Simulation summary

We ran r2SCAN meta-GGA on RhZnBi4 in P4/mmm, No. 123 and found that its lattice parameter a is 4.791 Å, its c-axis length is 6.962 Å, its ρ is 10.44 g/cm³, its mean distance to the closest neighbouring atom is 2.925 Å and its Zn–neighbour distance averaged over the 8 closest atoms is 3.017 Å.